First-principles data

Sc6Se5S [C2/m, #12], (010) surface, film thickness 11.4 Å by r2SCAN -> density of states N(E) averaged over approximately EF ± 0.2 eV 0.307 states/eV per atom
Rb2SrSnTe4 [I-42m, #121], (001) surface, film thickness 11.9 Å by HSE12s -> E_vac − E_VBM 5.49 eV